Computed values

Nb5Se4 [I4/m]
functional: r²SCAN
width of the hyperbolic range of photon energy: 0.00 eV
chroma C*: 2
lightness L*: 76
redness a*: 1
yellowness b*: 2
least plasma energy over polarisations: 2.78 eV

LiInSb [F-43m]
functional: r²SCAN
width of the hyperbolic range of photon energy: 0.00 eV
chroma C*: 11
lightness L*: 74
redness a*: 1
yellowness b*: -11
least plasma energy over polarisations: 3.83 eV

Ba-In-Ga compound BaInGa [C2/m, #12]
functional: r²SCAN
width of the hyperbolic range of photon energy: 0.00 eV
chroma C*: 3
lightness L*: 81
redness a*: 1
yellowness b*: -2
least plasma energy over polarisations: 1.70 eV

SrAu3Ge (strontium gold germanide) [P4/nmm, #129]
functional: r²SCAN
width of the hyperbolic range of photon energy: 0.00 eV
chroma C*: 7
lightness L*: 82
redness a*: -2
yellowness b*: 7
least plasma energy over polarisations: 4.91 eV

BiTe2 (bismuth telluride) [P4/nmm, #129]
functional: r2SCAN+rVV10
width of the hyperbolic range of photon energy: 0.44 eV
chroma C*: 3
lightness L*: 84
redness a*: 2
yellowness b*: -2
least plasma energy over polarisations: 2.16 eV

Pt2Ge (platinum germanide) [Fm-3m, #225]
functional: r²SCAN
width of the hyperbolic range of photon energy: 0.00 eV
chroma C*: 11
lightness L*: 81
redness a*: -5
yellowness b*: 10
least plasma energy over polarisations: 6.31 eV

Sr-Mg-Pt compound SrMg2Pt2 [I4/mmm, #139]
functional: r²SCAN
width of the hyperbolic range of photon energy: 0.00 eV
chroma C*: 3
lightness L*: 76
redness a*: -2
yellowness b*: 0.00
least plasma energy over polarisations: 4.18 eV

Sr2AgZn3 [Imm2]
functional: r²SCAN
width of the hyperbolic range of photon energy: 0.00 eV
chroma C*: 2
lightness L*: 85
redness a*: 1
yellowness b*: -2
least plasma energy over polarisations: 3.99 eV

TiRuSi (titanium ruthenium silicide) [Pnma, #62]
functional: r2SCAN+rVV10
width of the hyperbolic range of photon energy: 0.00 eV
chroma C*: 0.00
lightness L*: 78
redness a*: 0.00
yellowness b*: 0.00
share of sunlight that a flat surface absorbs: 45 %

Li-In-Al compound Li2In3Al [Pmma, #51]
functional: r²SCAN
width of the hyperbolic range of photon energy: 0.00 eV
chroma C*: 3
lightness L*: 89
redness a*: -2
yellowness b*: -2
least plasma energy over polarisations: 3.46 eV

CaCu3Zn2 [Amm2]
functional: r²SCAN
width of the hyperbolic range of photon energy: 0.00 eV
chroma C*: 17
lightness L*: 89
redness a*: -1
yellowness b*: 17
least plasma energy over polarisations: 5.83 eV

NaRh2P2 (sodium rhodium phosphide) [Amm2, #38]
functional: r²SCAN
width of the hyperbolic range of photon energy: 0.21 eV
chroma C*: 10
lightness L*: 69
redness a*: -3
yellowness b*: -10
least plasma energy over polarisations: 1.00 eV

Li-Pd-Sn compound LiPdSn4 [I4/mcm, #140]
functional: r²SCAN
width of the hyperbolic range of photon energy: 0.00 eV
chroma C*: 1
lightness L*: 87
redness a*: 1
yellowness b*: 0.00
least plasma energy over polarisations: 4.61 eV

Sc4Se4S [C2/m, #12]
functional: r²SCAN
width of the hyperbolic range of photon energy: 0.00 eV
chroma C*: 16
lightness L*: 51
redness a*: -6
yellowness b*: -15
least plasma energy over polarisations: 2.58 eV

Hf3AlN [Cmcm]
functional: r2SCAN+rVV10
width of the hyperbolic range of photon energy: 0.00 eV
chroma C*: 3
lightness L*: 75
redness a*: 0.00
yellowness b*: 3
least plasma energy over polarisations: 1.88 eV

ditantalum boride [I4/mcm, #140]
functional: r²SCAN
width of the hyperbolic range of photon energy: 0.00 eV
chroma C*: 2
lightness L*: 76
redness a*: 1
yellowness b*: -1
least plasma energy over polarisations: 3.71 eV

LuPt2In [Fm-3m]
functional: r²SCAN
width of the hyperbolic range of photon energy: 0.00 eV
chroma C*: 38
lightness L*: 87
redness a*: -4
yellowness b*: 37
least plasma energy over polarisations: 6.88 eV

Sr-Mg-Sn compound SrMgSn3 [I4mm, #107]
functional: r²SCAN
width of the hyperbolic range of photon energy: 0.69 eV
chroma C*: 6
lightness L*: 80
redness a*: -2
yellowness b*: -5
least plasma energy over polarisations: 1.83 eV

TiPdGe (titanium palladium germanide) [Pnma, #62]
functional: r²SCAN
width of the hyperbolic range of photon energy: 0.00 eV
chroma C*: 2
lightness L*: 78
redness a*: 0.00
yellowness b*: 2
share of sunlight that a flat surface absorbs: 43 %

LiCuAl [Imma]
functional: r²SCAN
width of the hyperbolic range of photon energy: 0.00 eV
chroma C*: 4
lightness L*: 84
redness a*: -3
yellowness b*: 2
least plasma energy over polarisations: 4.77 eV

Ti-Ni-In compound Ti2Ni2In [P4/mbm, #127]
functional: r2SCAN+rVV10
width of the hyperbolic range of photon energy: 0.15 eV
chroma C*: 2
lightness L*: 80
redness a*: 1
yellowness b*: 1
least plasma energy over polarisations: 2.11 eV

BaPbBiSb (barium lead bismuth antimonide) [Pmmm, #47]
functional: r2SCAN+rVV10
width of the hyperbolic range of photon energy: 0.00 eV
chroma C*: 6
lightness L*: 88
redness a*: -2
yellowness b*: 6
least plasma energy over polarisations: 4.36 eV

thorium diantimonide [P4/nmm, #129]
functional: r²SCAN
width of the hyperbolic range of photon energy: 0.00 eV
chroma C*: 5
lightness L*: 73
redness a*: -1
yellowness b*: -5
least plasma energy over polarisations: 2.72 eV

bismuth antimonide [R3m, #160]
functional: r2SCAN+D4
width of the hyperbolic range of photon energy: 0.00 eV
chroma C*: 3
lightness L*: 90
redness a*: -2
yellowness b*: -2
share of sunlight that a flat surface absorbs: 29 %